Simulation summary

4H-silicon carbide, point defect Si_C, energetically preferred configuration in each charge state / HSE06 (remark: not checked against measurements) / relaxation volume (charge 0) 15.5 Å³ / slope of the formation energy with tensile biaxial strain in the (001) plane (charge 0) -402 meV/% / slope of the formation energy with tensile strain under uniaxial stress along [100] (charge 0) -159 meV/%